We ran r2SCAN+rVV10 on In<sub>0.37</sub>Si<sub>0.26</sub>Sn<sub>0.2</sub>Zn<sub>0.17</sub>O<sub>x</sub> glass (remark: a learned potential made the glass) and found that its dens. is 5.483 g cm⁻³, its elastic modulus is 98.4 GPa, its mean cation coordination number is 5.11, its mean bond distance is 2.006 angstrom and its formation energy per atom is -2.09 eV atom⁻¹. When Sb–Te–Se glass (23 at.% Sb, 38 at.% Te and 39 at.% Se) is calculated with r2SCAN+rVV10 (remark: a learned potential made the glass), the dens. is 5.418 g cm⁻³, the elastic modulus is 18.3 GPa and the formation energy per atom is -0.0389 eV atom⁻¹. When amorphous Hf82Zr10La8 oxynitride with 42% N is calculated with r2SCAN+rVV10 (remark: a learned potential made the glass), the dens. is 9.208 g cm⁻³, the elastic modulus is 159 GPa, the mean cation coordination number is 6.02, the mean bond distance is 2.171 angstrom and the formation energy per atom is -2.85 eV atom⁻¹. When Nb<sub>0.51</sub>Si<sub>0.49</sub>O<sub>x</sub> glass is calculated with r2SCAN+rVV10 (remark: a learned potential made the glass), the dens. is 3.256 g cm⁻³, the elastic modulus is 63.8 GPa, the mean cation coordination number is 4.68, the mean bond distance is 1.801 angstrom and the formation energy per atom is -2.88 eV atom⁻¹.